Simulation summary

Task: estimate the DFT-r2SCAN result for Ga₃N₂ (P4̄m2).
Answer: calculated energy gap 0.0 eV

Q: What does DFT-r2SCAN give for IrSr₂O₅ (Pna2₁)?
A: The ΔE_f is -2.1 eV per atom.

Q: What does DFT-r2SCAN give for KTa20Te10 (I4/m)?
A: The magnetization M is 0.0 Bohr magnetons per atom.

Q: What does DFT-HSE06 give for SnGaCa₂N₃ (Pnma)?
A: The calculated energy gap is 2.5 eV.